## orthorhombic Cu2BeSiS4 (space group Aem2)
r²SCAN+D3(BJ) results
average electron effective mass: 0.45 m_0